Q: What does Meep, on r²SCAN give for HfIr6InB [No. 129]?
A: The contrast of the reticle's dense line/space pattern is 95.5 % and the mask-induced best-focus difference between two pitches is 6.1 nm.